With r2SCAN, we obtain for Rh_Si in beta-Si3N4 (spin-polarized, total moment 1 μB at charge state -2 and 0 μB at charge state -3, not the lowest-energy structure but a metastable one at charge state -2) (remark: one charge is never the lowest (negative U); the spin is unsure; a lower electronic state was found; such energies were too low in their lab check) a vertical photoionization energy (electron release from charge -3) of 2.85 eV and a vertical emission energy if radiative (hole capture at charge -3) of 2.14 eV.
With HISS, we obtain for Co_Hf in ZrHfO4 (Pc) (spin-polarized, total moment 4 μB at charge state +1 and 5 μB at charge state 0, not the lowest-energy structure but a metastable one at charge state +1) (remark: the same atoms are lower as another defect; may be a broken-symmetry spin state; the host also self-traps holes; such values missed their lab check) a vertical photoionization energy (hole release from charge +1) of 2.27 eV.
With r2SCAN, we obtain for Va_O in HfO2 (Pca21) (O site surrounded by 4 Hf atoms averaging 2.18 Å away, m_tot(q = -1) = 1 μB, m_tot(q = -2) = 0 μB) (remark: such energies were too low in their lab check) a vertical photoionization energy (electron release from charge -2) of 0.96 eV and a vertical emission energy if radiative (hole capture at charge -2) of 3.98 eV.
With HISS, we obtain for K_i in low quartz (SiO2) (total magnetic moment 0 μB for q = +1 and 1 μB for q = 0) (remark: one charge is never the lowest (negative U); such values missed their lab check) a vertical photoionization energy (electron release from charge 0) of 4.19 eV and a vertical emission energy if radiative (hole capture at charge 0) of 4.78 eV.
Calculations on Ru_i in α-Al2O3 (total magnetic moment 2 μB for q = 0 and 1 μB for q = -1) with r2SCAN (remark: the spin is unsure; a lower electronic state was found; one charge is never the lowest (negative U); such energies were too low in their lab check) yield a vertical photoionization energy (electron release from charge -1) of 3.66 eV and a vertical emission energy if radiative (hole capture at charge -1) of 3.49 eV.
With HSE06, we obtain for the (Te_Si–Va_Si) defect complex in diamond cubic Si (total magnetic moment 2 μB for q = 0 and 1 μB for q = -1) (remark: the spin is unsure; such energies were too low in their lab check) a vertical photoionization energy (electron release from charge -1) of 0.39 eV, a vertical emission energy if radiative (hole capture at charge -1) of 0.75 eV and a vertical photoionization energy (hole release from charge 0) of 1.11 eV.
With HISS, we obtain for Rh_Zn in zincite (ZnO) (total magnetic moment 2 μB for q = +1 and 3 μB for q = 0) (remark: a lower electronic state was found; such values missed their lab check) a vertical photoionization energy (electron release from charge 0) of 3.23 eV and a vertical emission energy if radiative (hole capture at charge 0) of 0.23 eV.
Calculations on Fe_Ga in wurtzite GaN (P63mc) (total magnetic moment 5 μB for q = 0 and 4 μB for q = -1) with HSE06 (remark: this level is far from its measurements; such energies were too low in their lab check) yield a vertical photoionization energy (electron release from charge -1) of 1.04 eV and a vertical emission energy if radiative (hole capture at charge -1) of 2.17 eV.